Calculated properties

We ran r²SCAN+rVV10 on rhombohedral Ag2ReI6 (space group R-3) and found that its gain of a non-collinear order over the lowest collinear one is 1.4 meV per magnetic atom, its gain of a non-collinear order with the crystal held is 1.4 meV per magnetic atom, its gain of a non-coplanar order over the lowest flat or collinear one is 0.0 meV per magnetic atom, its gain of the lowest order found, collinear or not, over the try's own is 1.4 meV per magnetic atom, its angle between the nearest spins that lie on no one line is 120 ° and its net moment per magnetic atom with spins free to turn is 0.00 μB.